Calculated properties

1. elemental silicon, diffusion of interstitial hafnium, net charge 0, unpaired electrons: 2: RPA+ on HSE06's orbitals (remark: If the spin changes on the way, to 0 unpaired electrons, the barrier in HSE06 could be as low as 2.17 eV; HSE06's own value at that k-point differs by 0.39 eV from that with the cell's usual sampling, so the defect's levels disperse or its state differs; The program warned of gap_may_close) migration energy for three-dimensional diffusion 2.35 eV
2. chromium germanium carbide MAX phase, (0001) slab, Cr termination above C: r2SCAN meta-GGA workfunction 4.23 eV